Ag5PO4Te [P4/nmm], Bi substituting for Te, 1 in 4 / r2SCAN / substitution energy E_sub 1.02 eV
NaRuBi2O6 [#146], point defect S_O (3-fold site), 1 in 18 / MACE-MPA-0 (machine-learned potential) / substitution energy E_sub 2.44 eV